First-principles data

Formula  Space group  Case  Method  Remark  Highest zone-center phonon [cm⁻¹]  measured
MgCdZn₄O₆  P3m1  -  CHGNet 0.3.0 (machine-learned potential)  without LO-TO splitting  536  -
VGa₃  Pm-3n  -  SevenNet-l3i5 (machine-learned potential)  not the ground state; without LO-TO splitting  262  -
GeTe  Fm-3m  constrained to the MnTe lattice  GGA-PBEsol  doubtful; without LO-TO splitting  93  unstrained GeTe (rhombohedral, R3m): highest zone-centre phonon = 122 cm⁻¹ (A1 mode, Raman)
AlBP₂  R3m  -  GGA-PBEsol  without LO-TO splitting  706  -